DFT results

cubic CoMn2Si in No. 216, on the lattice of Mn2CoZn / HSE06 (remark: doubtful: the cells may be in different spin or electronic states, so their differences needn't come from the stated change) / magnetic moment: 0.60 μB/atom
tetragonal InCuCoCr in No. 129 / r2SCAN-L / magnetic moment: 0.94 μB/atom
B20 manganese silicide in No. 198 / WC / magnetic moment: 0.50 μB/atom; vs experimental value: saturation moment per atom = 0.2 μB (below Curie temperature)
cubic lead manganese tungstate in No. 225 / LAK / magnetic moment: 0.50 μB/atom
orthorhombic Zn4FeMn in No. 71 / GGA-PBEsol / magnetic moment: 0.86 μB/atom
cubic NiIr7 in No. 225 / OFR2 / magnetic moment: 0.27 μB/atom
trigonal CuHfF6 in No. 147 / MVS / magnetic moment: 0.12 μB/atom
cubic Fe3As in No. 223 / r2SCAN+SOC / magnetic moment: 1.99 μB/atom
hexagonal Au3Cr in No. 194, spins up-down-up-down / optB86b-vdW / magnetic moment: 0.00 μB/atom
orthorhombic CrIrAl2O8 in No. 65, on the lattice of Sc2IrCrO8 / GGA-PBEsol / magnetic moment: 0.20 μB/atom
tetragonal CoFe3Hf4 in No. 123 / GGA-PBEsol / magnetic moment: 0.09 μB/atom
rhombohedral HNiOF in No. 160, spins parallel / MGGAC / magnetic moment: 0.50 μB/atom
tetragonal IrFe6Hf in No. 123 / r²SCAN / magnetic moment: 1.92 μB/atom
monoclinic NiNb3O8 in No. 8 / rev-vdW-DF2+U / magnetic moment: 0.17 μB/atom
orthorhombic Cu6Ni5Mn in No. 71 / SOGGA11 / magnetic moment: 0.39 μB/atom
FeVP2O8F2 in P-1 / r²SCAN / magnetic moment: 0.36 μB/atom
orthorhombic TiBrI2 in No. 40 / rVV10 (remark: doubtful: the k-mesh, or the interpolation on it, may be too coarse) / magnetic moment: 0.04 μB/atom
FeTi2Si2 in P4/mbm / GGA-PBEsol / magnetic moment: 0.16 μB/atom
trigonal MnMoTe4 in No. 164 / HSE06 / magnetic moment: 0.55 μB/atom
tetragonal Ni2AuCuCo in No. 99, +1.6% biaxial strain in the (001) plane, other dimensions held / GGA-PBEsol / magnetic moment: 0.51 μB/atom
tetragonal GaInNi12Fe2 in No. 139 / GGA-PBEsol / magnetic moment: 0.69 μB/atom
orthorhombic WTi3O8 in No. 71 / r²SCAN / magnetic moment: 0.16 μB/atom
tetragonal Au4CoRu4 in No. 139, -3.6% biaxial strain in the (100) plane / PBEsol+SOC / magnetic moment: 0.32 μB/atom
WFeRu6 in P4/mmm / HSE06 (remark: not the ground state) / magnetic moment: 0.04 μB/atom